Q: What does rev-vdW-DF2//r2SCAN+rVV10 give for the reaction SiH2Cl* → SiH2* + Cl* (decomposition of an adsorbed fragment; the group's Cl moves to a surface Ge atom that is three or more bonds from its site, and its Si atom bonds to a surface Ge atom that is two bonds from its site) at the two atoms of one dimer (Ge-SiH2Cl and Ge-Cl) on otherwise clean germanium(001)-2×1, strained by −3.0% in-plane (2.41 nm² simulation cell) (remark: not checked against measurements; the reference surface relaxed to a lower form)?
A: The best-site reaction energy to the product, among the sites sampled is 0.08 eV.

Task: estimate the PW6B95-D3(BJ)//ωB97X-D3(BJ) result for the gas-phase ligand exchange Mo((CH3)3CN)2Cl2 + BH3 → MoH((CH3)3CN)2Cl + BH2Cl (remark: not checked against measurements).
Answer: heat of reaction ΔH at 298 K 25.7 kJ mol⁻¹

Task: estimate the HSE result for interstitial O in amorphous In-Ga-Zn oxide (In:Ga:Zn = 2:1:2) (at a site where it rests at charge 0 as a peroxide ion, with O bonded to Ga at 2.12 Å, In at 2.23 Å, and O bonded to Ga at 1.94 Å, Zn at 1.97 Å, Fermi level at the conduction band minimum, against ½O2) (remark: a learned potential made the glass; not checked against measurements, and a related check on crystals missed; a single hole may be bound too weakly; one site in one model; includes a lasting rearrangement of the glass).
Answer: defect formation energy E^f[X^q] for q = -1 0.51 eV

Task: estimate the HSE result for Si occupying one C site near the interface between (0001)-oriented 4H-SiC and its Al2O3 overlayer (z = 3.2 Å on the 4H-SiC side of interface 2 (C-face (000-1) 4H-SiC against Al2O3), bonded to 4 Si atoms) (remark: one site in one model; this method missed its lab check).
Answer: E_vert(+1 → 0) − EV in 4H-SiC 0.74 eV, Franck-Condon relaxation energy in charge state 0 after the vertical transition from +1 0.38 eV, E_vert(0 → +1) − EV in 4H-SiC 0.06 eV, Franck-Condon relaxation energy in charge state +1 after the vertical transition from 0 0.29 eV and configuration-coordinate difference ΔQ between the +1 and 0 charge states 0.9 amu^½ Å

Task: estimate the result of a mean-field microkinetic model on RPBE//rev-vdW-DF2 (worse than guessing on published processes) for thermal atomic layer deposition of Ti5Si3 from Ti(CH3)Cl3, followed by SiHCl3 and then H2, on the mixed Si/Ti-terminated Ti5Si3(0001) surface (doses: 10 Pa for 2 s then 100 Pa for 10 s then 100 Pa for 10 s, with 5 s purges) (remark: this model missed its lab check; growth from the precursor alone may be false; the model has no sink for the precursor's carbon, so any that stays limits growth; some by-products' volatility is assumed; saturation is unsure, as dense layers rebuild the surface; etching, with solid TiC favoured; that may be false, as this functional puts deposition too far uphill; the precursor alone deposits more if its residues can form a compound; not yet steady).
Answer: net Si loading per cycle at T = 300 °C -1.5 atoms/nm² and net Ti loading per cycle at T = 300 °C -2.5 atoms/nm²

Q: What does RPBE give for Au_6 on TiN(111):F, with F in all sites of the next N layer (prior to any reaction with the substrate) (remark: the same calculation in r2SCAN+rVV10 missed its lab check; a larger cell may hold a lower, longer shape; an idealized termination)?
A: The E_upright/heaped − E_flat is 0.04 eV.

Task: estimate the r2SCAN molecular dynamics result for one impact of a neutral 50 eV Ar atom on F- and NH-containing amorphous Si3N4 after atomic rearrangement (θ = 30°, impact parameters 0.63 Å to N at 1.0 Å below the top and 1.27 Å to H at 0.8 Å below the top, T = 0 K) (remark: not checked against measurements; the slab is thin for this impact; one trajectory, not a mean; a learned potential made the glass).
Answer: E_kin(reflected Ar) 2.43 eV, kinetic energy of reflected argon normalised to its impact energy (E/E0) 4.9 %, off-normal exit angle of the reflected Ar projectile 28 deg and change in flight direction of the Ar projectile on reflection 122 deg

Q: What does r2SCAN on r2SCAN+rVV10 geometries give for a surface C atom (bonded to 3 Si, and to P of the adsorbate; level with the adsorbate-free surface's top heavy atom) beside reacted PH3 (split into PH2 (on C) and H (on Si)) on unterminated 4H-SiC(11-20) surface (adsorbate coverage of 0.93 per nm²) (remark: other products may be lower)?
A: The ground-state QTAIM charge of C is -2.48 e and the atoms-in-molecules (AIM) charge on C with the core vacancy present and its charge counted is -2.26 e.

Task: estimate the r²SCAN result for Sb on Mg's site in MgAl2O4 spinel (space group Fd-3m).
Answer: Bader charge of the Sb atom in charge state +3 2.93 e, Bader charge of the Sb atom in charge state +2 2.43 e, Bader charge of the Sb atom in charge state +1 2.01 e, Bader charge of the Sb atom in charge state 0 1.38 e and Bader charge of the Sb atom in charge state -1 0.75 e

Q: What does HSE give for a defect pair of zinc on the aluminum site and carbon on the aluminum site in alpha-aluminum oxide (most favourable atomic arrangement for each defect charge) (remark: its two charges lie on unlike sites or axes; not checked against measurements)?
A: The (+1/0) thermodynamic transition level above the valence band edge is 1.09 eV, the rate of change with pressure of ET − EV for the (+1/0) level is -7 meV/GPa and the pressure dependence of the (+1/0) level depth below EC, d(EC − ET)/dP is 58 meV/GPa.

Task: estimate the binary-encounter-Bethe (BEB) theory on G0W0 levels//ωB97X-D3(BJ) result for gaseous Ag(PH3) (name: (phosphine)silver) (remark: not checked against measurements).
Answer: total electron ionization cross section at 50 eV 11.5 Å², total electron ionization cross section at 70 eV 11.7 Å², total electron ionization cross section at 100 eV 11.2 Å², total electron ionization cross section at 200 eV 8.84 Å², total electron ionization cross section at 500 eV 5.26 Å² and total electron ionization cross section at 1000 eV 3.21 Å²

Task: estimate the RPBE on rescaled rev-vdW-DF2 geometries result for O migration toward the interior of IrAl at its Al/Ir-terminated (110) facet (3 O adatoms per cell (5.9 per nm²), the least tightly bound one going from its lowest-energy absorbed state up to 2.15 Å deep to the lowest-energy one 2.15–4.3 Å deep, the rest staying on the surface) (remark: not checked against measurements; metastable, as a structure with another adatom moved lies lower; the saddle leads to a state with another adatom moved; not the effective barrier, as the route passes a lower minimum that would trap the atom).
Answer: transition-state energy relative to the initial state, excluding zero-point energy 1.66 eV

Q: What does rev-vdW-DF2 give for Zn adatom on a freestanding 2H-WS2 monolayer?
A: The thermodynamically stable charge state with the Fermi level at mid-gap is 0.00 e.

Q: What does rev-vdW-DF2 give for Ti diffusion along the coincidence interface of Ru(0001) with two sheets of graphene (matched at 13:16 surface cells, rotated by 13.9°, graphene strained by -1% and -1%) (remark: the same calculation in r2SCAN missed its lab check; an idealized interface)?
A: The energy penalty for substitutional occupancy by Ti relative to its most stable state there is 0.00 eV and the energy difference between the substitutional Ti–vacancy pair on Ru sites and the most stable state of Ti there is 1.06 eV.

Q: What does RPBE//r2SCAN+rVV10 give for the reaction O-H* + ZrCl4 → O-ZrCl3* + HCl (first ligand exchange) on hydroxylated monoclinic HfO2(-111) surface with terminal and bridging OH densities of 2.3 and 2.3 nm⁻², respectively (1.31 nm² simulation cell) (remark: not checked against measurements; other bonds change too)?
A: The adsorption energy of the reactant before it reacts (negative values mean binding) is -0.48 eV.

Q: What does r2SCAN+rVV10//rev-vdW-DF2 give for gaseous V2(OiPr)8 in the saturated vapor over solid V2(OiPr)8 (molecular crystal, space group P-1, 1 formula unit per primitive cell) (remark: the same calculation in rev-vdW-DF2 missed its lab check on differences between like compounds; melting and decomposition are ignored)?
A: The molar fraction at a saturation vapour pressure of 1 Torr is 1.9e-05.